Task: estimate the r2SCAN result for the PtSnTe (100) surface [Pca21, No. 29] (SnTe termination above 2 Pt).
Answer: work function 4.68 eV

Q: What does r2SCAN give for the (101) surface of Ti2V2Ru [I4/mmm] (ending in half a plane of Ru over V)?
A: The work function is 3.57 eV.

Q: What does r2SCAN give for the Sc4Sb3Se (010) surface [Cmmm, No. 65] (Sc2Sb2 termination above Sc2SbSe)?
A: The work function is 4.00 eV.

Task: estimate the r²SCAN+rVV10 result for the Sr2As (101) surface [I4/mmm, No. 139] (Sr termination above Sr and As).
Answer: work function 2.74 eV

Q: What does r2SCAN give for the YMg5Rh (001) surface [Cmcm, No. 63] (Mg termination above Mg and Mg)?
A: The work function is 3.57 eV.

Task: estimate the r2SCAN result for the (112) surface of LaNiIn4 [Cmcm] (ending in In over Ni).
Answer: work function 3.95 eV

Task: estimate the r2SCAN result for the Fe3Co (110) surface [P4/mmm, No. 123] (FeCo termination above 2 Fe).
Answer: work function 3.74 eV

Task: estimate the r2SCAN result for the (110) surface of L12 TiCo3 [Pm-3m] (ending in 2 Co over TiCo).
Answer: work function 4.63 eV

Task: estimate the r2SCAN result for the TiGa2 (116) surface [I41/amd, No. 141] (TiGa2 termination above TiGa2).
Answer: work function 4.43 eV

Q: What does r2SCAN give for the inverse perovskite Sc3InN (111) surface (half a layer of N termination above Sc3In)?
A: The work function is 4.24 eV.

Q: What does r2SCAN give for the (10-11) surface of ScS [P63/mmc] (ending in S over Sc and S)?
A: The work function is 3.15 eV.

Q: What does r2SCAN give for the (20-1) surface of Tc2P3 [C2/m] (ending in half a plane of TcP over P)?
A: The work function is 4.82 eV.